| Compound | Symmetry | Theory | Result | expt. |
|---|---|---|---|---|
| tetragonal tungsten trioxide | I4_1md, no. 109 | HSE06 | computed least direct gap 4.56 eV | WO3 (P21/c): smallest direct gap = 3.5 eV (direct optical gap, photoelectrochemical) |
| cubic Ni2BeGa | Fm-3m, no. 225 | r2SCAN | formation energy -0.4 eV/atom | - |